Computed values

4H-SiC (space group P63mc), Cl on C's site, site 2b at 1/3 2/3 0.44
functional: hybrid DFT (HSE06)
trap level Et − Ev (2+/3+): 1.80 eV
trap depth Ec − Et (2+/3+): 1.34 eV
trap level Et − Ev (1−/0): 2.80 eV
trap depth Ec − Et (1−/0): 0.34 eV

L12 ScAl3 (space group Pm-3m), dilute Bi solute
functional: DFT (r2SCAN)
remark: it replaces Al; with a chemical potential of -0.33 eV for the replaced atom
enthalpy of solution from the pure element: 1.44 eV

wurtzite CdTe (space group P6_3mc), Ag_Cd, growth conditions giving the lowest defect formation energy
functional: r²SCAN+rVV10 with HSE06 band edges
ΔEf(q = 0) with the Fermi energy at the VBM: 0.94 eV
ΔEf(q = -1) with the Fermi energy at the VBM: 1.07 eV

AgGaSe4Si (space group I-4), V_Si, growth conditions giving the lowest defect formation energy
functional: r²SCAN+rVV10 with HSE06 band edges
remark: further charges may be stable
ΔEf(q = +3) with the Fermi energy at the VBM: 1.47 eV
ΔEf(q = +2) with the Fermi energy at the VBM: 0.78 eV
ΔEf(q = +1) with the Fermi energy at the VBM: 1.54 eV
ΔEf(q = 0) with the Fermi energy at the VBM: 2.33 eV
ΔEf(q = -1) with the Fermi energy at the VBM: 3.54 eV
ΔEf(q = -2) with the Fermi energy at the VBM: 5.12 eV

Ag2CdGeTeSe3 (space group Cm), (110) surface, ending in half a plane of Se over Ag and Se, from the bulk band edges
functional: r²SCAN+rVV10
E_vac − E_VBM: 5.75 eV

indium aluminum oxide InAlO3 (space group P6_3/mmc), V_In, growth conditions giving the lowest defect formation energy
functional: r²SCAN with HSE06 band edges
formation energy ΔEf with the Fermi level at the center of the bandgap: 5.06 eV

ScWN3 (space group R3c), interstitial Sc, in equilibrium with the phases into which the crystal would decompose
functional: r²SCAN with HSE06 band edges
remark: further charges may be stable
formation energy ΔEf with the Fermi level at the center of the bandgap: 1.20 eV

EuAuIn4 intermetallic (space group Cmcm), (001) surface plane, top layer half a plane of In, then In and EuAuIn
functional: DFT (r2SCAN)
vacuum work function: 4.04 eV

mu-Co6Nb7, (0001) surface plane, top layer Nb, then Nb and Nb
functional: DFT (r2SCAN)
vacuum work function: 4.23 eV

Y3Ag2Al7 intermetallic (space group R-3m), W at infinite dilution
functional: DFT (r2SCAN)
remark: it replaces Al
solution energy at the solubility limit: 1.07 eV
solute relaxation volume: 1.6 Å³ per solute atom

hexagonal GaN, nearest-neighbor Cd_Ga–P_N pair
functional: hybrid DFT (HSE06)
remark: Cd_Ga–P_N(+4) can rearrange into a lower defect; Cd_Ga–P_N(+4) may not be converged; Cd_Ga–P_N can rearrange into a lower defect
trap level Et − Ev (0/4+): 0.52 eV
trap depth Ec − Et (0/4+): 2.68 eV

CuPSe5Ti (space group P-1), Ti_i
functional: r²SCAN+rVV10 with HSE06 band edges
remark: further charges may be stable
N_unpaired (q = +3): 1
N_unpaired (q = +2): 0.00